Simulation summary

According to RPBE, hcp Mg [P6_3/mmc] (remark: not checked against measurements) has a spin-summed Fermi surface area of 31.6 Å⁻², a v_F (Fermi-surface average) of 11.5 ×10⁵ m/s and a Fermi-level DOS per atom of 0.428 states/(eV atom).